Computed values

Ti in place of Hf in the a-HfO2 stack between Ti3AlC(001) electrodes, distance to the outermost electrode plane 2.2 Å, interface 1, neighbours: 1 Al, 5 O, sheet density 7.2×10¹³ cm⁻² | HSE06 (remark: one site in one model; includes a wider rearrangement of the stack; includes a false magnetism of the electrode; far spins add noise; a hybrid's energy for a metal is a doubtful reference; not checked against measurements) | formation energy at the electrode's Fermi level (against hcp Ti and hcp Hf) 0.44 eV
Ti_Hf in TiN(111)/o-Hf0.5Zr0.5O2/TiN(111) (O excess of 5.6 nm⁻²), 6.3×10¹³ defects/cm² in orthorhombic Hf0.5Zr0.5O2, on a site with 7 O neighbors, 7.7 Å from the electrode's surface plane at interface 1 | LAK (remark: one site in one model; not checked against measurements) | formation energy at the electrode's Fermi level (against hcp Ti and hcp Hf) 0.69 eV
C on O's site in a stack of amorphous SiO2 between Ru(0001) electrodes with 1.1 more O per nm², distance to the outermost electrode plane 1.1 Å, interface 1, neighbours: 1 Ru, 1 Si, sheet density 10.5×10¹³ cm⁻² | LAK (remark: one site in one model; the defect moves or rebonds away from this site; not checked against measurements) | defect formation energy at the Fermi energy of the electrode relative to graphite and O2 molecules 3.55 eV
F_O substitutional defect in the TiN(001)/m-ZrO2(010)/TiN(001) heterostructure with 5.5 O/nm² in excess, 4.6 angstrom from the electrode's outer atomic plane at interface no. 1, inside monoclinic ZrO2, bonding partners 3 Zr, 9.2×10¹³ per square centimetre | HSE06 (remark: one site in one model; not checked against measurements) | formation energy at the metal gate Fermi level, chemical potentials from F2 and O2 molecules -0.51 eV
C on O's site in a stack of amorphous SiO2 between W(110) electrodes with 1.8 more O per nm², distance to the outermost electrode plane 1.2 Å, interface 1, neighbours: 1 Si, 2 W, sheet density 8.8×10¹³ cm⁻² | GGA-PBEsol (remark: one site in one model; not checked against measurements) | defect formation energy at the Fermi energy of the electrode relative to graphite and O2 molecules 3.56 eV
interstitial O in a metal/insulator/metal stack of amorphous Al2O3 between W(110) electrodes, with 6.2 more O per nm², interface 2, 1.3 Å from the electrode's surface plane, 8.8×10¹³ /cm² | GGA-PBEsol (remark: one site in one model; not checked against measurements) | formation energy with EF at the electrode Fermi level, relative to O2 molecules -3.99 eV
Cl on O's site in a stack of amorphous HfO2 between TaN(001) electrodes, 2.0 Å from the electrode's outer plane at interface 1, at a site bonded to 3 Hf + 1 Ta, 8.0×10¹³ per cm² | HSE06 (remark: one site in one model; not checked against measurements) | formation energy at the metal gate Fermi level, chemical potentials from Cl2 and O2 molecules 4.31 eV
interstitial H atom in a symmetric W(110)/amorphous HfO2/W(110) structure, 8.7 Å from the outermost electrode plane at interface 1, in a-HfO2, 8.8×10¹³ cm⁻² | HSE06 (remark: one site in one model; includes a wider rearrangement of the stack; only one void was searched; not checked against measurements) | formation energy with EF at the electrode Fermi level, relative to H2 molecules 0.24 eV